First-principles data

LuBrI2 [P21/m] by HSE06+D3(BJ) → theoretical band gap 3.30 eV
VTe2 [R3m] by hybrid DFT (HSE06) (remark: doubtful) → theoretical band gap 0.26 eV
InTaO4 [C2/m] by rVV10 → theoretical band gap 3.34 eV
FeC2 [Immm] by v2-sregTM → theoretical band gap 0.00 eV
ScNaS2 [R-3m] by r2SCAN0 → theoretical band gap 3.71 eV
Sc4PAsBi2 [P2/m], [010]–[001] shear strain: +3.6% by r2SCAN+SOC → theoretical band gap 0.00 eV
EuIrCuZn [R3m] by hybrid DFT (HSE06) → theoretical band gap 0.00 eV
Al2PbBr6 [R3] by rSCAN → theoretical band gap 2.75 eV
HfAuCuAl [F-43m] by HISS → theoretical band gap 0.00 eV
CsAg2Br3 [Immm] by hybrid DFT (HSE06) → theoretical band gap 2.74 eV
CoNiP [P-62m], at the lattice parameters of RhNiP by DFT (r2SCAN) → theoretical band gap 0.00 eV
In2AlAs2P [Cm] by PBEsol0 → theoretical band gap 1.95 eV